DFT results

formula & symmetry & case & functional & volume per atom [Å^3/atom] \\
\hline
Nb4Rh4Sn3Sb & P-43m & - & PBEsol & 19.2 \\
Ba2NF & R-3m & - & PET-MAD-S 1.6 (machine-learned potential) & 23.2 \\
KAg2PO4 & I-42m & - & r²SCAN & 14.4 \\
PbCl2F & I4/mmm & - & r²SCAN & 32.4 \\
BiSc3In2N6 & P3m1 & - & SOGGA & 12.4 \\
W3Te4 & P63/m & - & PBEsol & 23.3 \\
LiSbS & P21/m & - & vdW-DF3-opt2 & 23.1 \\
CoPd5 & P-62m & +1.5% equibiaxial strain in (10-10) & MEAM (force field) & 14.2 \\